Calculated properties

We ran PBE0-D3(BJ)//ωB97X-D3(BJ) on the gas-phase dissociative electron attachment e⁻ + TaCl3(OiPr)2 → TaCl2(OiPr)2 + Cl⁻ (remark: not checked against measurements) and found that its thermochemical threshold energy at 0 K is 0.68 eV.

We ran PBE0-D3(BJ)//ωB97X-D3(BJ) on the gas-phase dissociative ionization e⁻ + La(vinyl)3 → La(vinyl)2 + C2H3⁺ + 2 e⁻ (remark: not checked against measurements) and found that its thermochemical threshold energy at 0 K is 11.89 eV.

We ran B2GP-PLYP-D3(BJ)//ωB97X-D3(BJ) on the gas-phase ion-pair formation e⁻ + Rh(CO)(NH3) → Rh(NH3)⁻ (as loosely held pieces) + CO⁺ + e⁻ (remark: not checked against measurements) and found that its thermochemical threshold energy at 0 K is 16.61 eV.

We ran CCSD(T)//ωB97X-D3(BJ) on the gas-phase dissociative ionization e⁻ + Ti(NMe2)(OH)3 → Ti(OH)3 + NMe2⁺ (rearranged) + 2 e⁻ (remark: not checked against measurements) and found that its thermochemical threshold energy at 0 K is 8.95 eV.

When the gas-phase dissociative electron attachment e⁻ + P(NH2)(OtBu)2 → P(OtBu)2 + NH2⁻ is calculated with ωB97M-V//ωB97X-D3(BJ) (remark: not checked against measurements), the thermochemical threshold energy at 0 K is 2.97 eV.

When the gas-phase ion-pair formation e⁻ + TiCl3(dmp) → TiCl2(dmp)⁺ + Cl⁻ + e⁻ (dmp: 3-dimethylaminopropyl) is calculated with r²SCAN-D4//ωB97X-D3(BJ) (remark: not checked against measurements), the thermochemical threshold energy at 0 K is 6.57 eV.

When the gas-phase ion-pair formation e⁻ + RuH(iPr-amd)(CO)2 → Ru(iPr-amd)(CO)2⁺ + H⁻ + e⁻ (iPr-amd: N,N'-diisopropylacetamidinato) is calculated with B2GP-PLYP-D3(BJ)//ωB97X-D3(BJ) (remark: not checked against measurements; a ground state's spin is unsure), the thermochemical threshold energy at 0 K is 9.32 eV.

When the gas-phase dissociative ionization e⁻ + AlCl2(NHtBu) → AlCl(NHtBu)⁺ (rearranged) + Cl + 2 e⁻ is calculated with CCSD(T)//ωB97X-D3(BJ) (remark: not checked against measurements), the thermochemical threshold energy at 0 K is 11.67 eV.

We ran CCSD(T)//ωB97X-D3(BJ) on the gas-phase ion-pair formation e⁻ + AsH2(SMe) → AsH2⁻ + SMe⁺ (rearranged) + e⁻ (remark: not checked against measurements) and found that its thermochemical threshold energy at 0 K is 9.07 eV.

We ran PBE0-D3(BJ)//ωB97X-D3(BJ) on the gas-phase dissociative ionization e⁻ + Ge(OH)(iPr-amd) → Ge(iPr-amd) + OH⁺ + 2 e⁻ (iPr-amd: N,N'-diisopropylacetamidinato) (remark: not checked against measurements) and found that its thermochemical threshold energy at 0 K is 16.93 eV.

When the gas-phase dissociative ionization e⁻ + Pd(OH)(hfac) → Pd(hfac)⁺ + OH + 2 e⁻ (hfac: hexafluoroacetylacetonato) is calculated with r²SCAN-D4//ωB97X-D3(BJ) (remark: not checked against measurements), the thermochemical threshold energy at 0 K is 11.00 eV.

We ran CCSD(T)//ωB97X-D3(BJ) on the gas-phase dissociative ionization e⁻ + PMe2(OiPr) → PMe(OiPr) + CH3⁺ + 2 e⁻ (remark: not checked against measurements) and found that its thermochemical threshold energy at 0 K is 12.82 eV.